{"formula": "HfLi2NaF8", "sg": "I-4, No. 82", "xc": "HSE06", "maximum absolute local magnetic moment on F (atomic-sphere integration) [Bohr magnetons]": 0.20}